{"formula": "NH2NH on Rh(111) at an initial Cp coverage of 1.3 nm⁻²", "case": "1.57 nm² surface supercell", "xc": "rev-vdW-DF2", "remark": "this method missed its lab check on clean surfaces", "E_f (vs. NH3(g), H2(g)) [eV]": 0.67}
{"formula": "interstitial C near the interface of SiO2 on 4H-SiC(1-100)", "case": "0.6 Å into the amorphous SiO2 from interface 2, bonded to 1 C + 1 O at charge +2, bonded to 1 C + 2 Si at charge -2, Fermi level at the VBM of 4H-SiC, against graphite", "xc": "DFT-HSE06", "remark": "one site in one model; not converged with the cell's size; not checked against measurements", "ΔH_f (q = -2) [eV]": 9.05}
{"formula": "CoCl/CoAl(110) adsorption system (Al/Co-terminated, precovered with 17.6 Co atoms nm⁻²)", "case": "0.91 nm² surface supercell", "xc": "optB88-vdW//rev-vdW-DF2", "remark": "the same calculation in rev-vdW-DF2 missed its lab check on clean surfaces; an adsorbed state may be short-lived", "formation energy referenced to solid Co and gas-phase HCl and H2 [eV]": -0.95}
{"formula": "CCH2CHCCCHCHC adsorbate on Ir(100)", "xc": "RPBE//rev-vdW-DF2", "remark": "the same calculation in rev-vdW-DF2 missed its lab check", "E_f (vs. CH4(g), H2(g)) [eV]": 9.50}